slab model of the tetragonal HfO₂ (101) surface (P42/nmc, free-standing, 5 cation layers), 1 O removed from each face of the 45 Å² slab cell with 2 Cl added for each one, indexed using cell edges of 3.6, 3.6 and 5.2 Å by PBEsol on r²SCAN+rVV10 geometries (remark: not checked against measurements) => surface energy σ (mean of both faces, relative to the crystal and free HCl and H2O at 0 K) 0.5 J m-2, energy with respect to the bulk monoclinic (P21/c) phase and isolated HCl and H₂O molecules at 0 K 279.6 meV per cation, bulk energy difference ΔE, parent phase minus monoclinic (P21/c) phase 134.8 meV per cation, E(products) − E(reactants) per O replaced by 2 Cl when the clean slab reacts with HCl and liberates H₂O -2.017 eV, absolute difference in E_vac between the top and bottom surfaces 0.00 eV
freestanding (010)-oriented nonpolar Pbcn Hf₀.₅Zr₀.₅O₂ thin film with a thickness of 6 cation layers, indices defined for lattice constants 4.9, 5.7, 5.2 Å, hafnium and zirconium occupying alternate planes, double-sided adsorption with 1 H₂O per side in a 26 Å² cell by PBEsol on r²SCAN+rVV10 geometries (remark: the same calculation in r2SCAN+rVV10 missed its lab check; it may have no barrier to the lower form; only metastable) => surface energy σ (mean of both faces, relative to the crystal and free H2O at 0 K) 0.5 J m-2, [E(slab + n H₂O) − E(bare slab) − n E(H₂O)]/n -1.261 eV
freestanding ZrO₂ membrane with (1̄01) faces and 8 cation layers, derived from the monoclinic P21/c polymorph, surface loading of 3 HCl for every 35 Å² of each face by PBEsol on r²SCAN+rVV10 geometries (remark: not checked against measurements) => surface energy σ (mean of both faces, relative to the crystal and free HCl at 0 K) -0.4 J m-2, energy with respect to the bulk monoclinic (P21/c) phase and isolated HCl at 0 K -101.6 meV per cation, [E(slab + n HCl) − E(bare slab) − n E(HCl)]/n -1.258 eV